r2SCAN, with a core hole run on antiperovskite Co₃MgC, element: C finished: average C 1s binding energy (core-hole method) = 283.27 eV, maximum C 1s BE difference between sites = 0.00 eV